DFT results

| Compound | Space group | Case | Method | Remark | Formation enthalpy [eV] |
|---|---|---|---|---|---|
| Fe15Co | Pm-3m | neutral Fe vacancy (site 1 of 4), 32-atom cell, Co-rich | DFT-PBEsol | - | 2.3 |
| cubic Ni₃AuO | Pm-3m | neutral V_Au, 35-atom cell, from the pure elements | DFT-r2SCAN | - | 1.9 |
| tetragonal Li₂RaGeSe₄ | I-42m | neutral V_Se, 32-atom cell, from the pure elements | MS-PBEl | doubtful: it includes the strain energy of another functional's geometry | 1.9 |
| monoclinic La₄GePTe₂ | P2/m | neutral Te_Ge, 32-atom cell, from the pure elements | DFT (LDA) | doubtful: it includes the strain energy of another functional's geometry | -1.7 |
| tetragonal SrCa₂YPt | P4/mmm | neutral Ca_Y, 30-atom cell, from the pure elements | DFT-HSE06 | doubtful: it includes the strain energy of another functional's geometry | 0.1 |
| cubic TiNbCo₆ | Fm-3m | neutral V_Co, 32-atom cell, from the pure elements | DFT-r2SCAN | doubtful: the cells may be in different spin or electronic states, so their differences needn't come from the stated change | 0.1 |
| monoclinic Cd₅ZnS₃Te₃ | Cm | neutral Te_Cd (site 4 of 5), 36-atom cell, from the pure elements | DFT (LDA) | doubtful: it includes the strain energy of another functional's geometry | 2.2 |
| orthorhombic ZrNiSi | Imm2 | neutral Cᵢ, 24-atom cell, from the pure elements | optB88-vdW | doubtful: it includes the strain energy of another functional's geometry | 0.7 |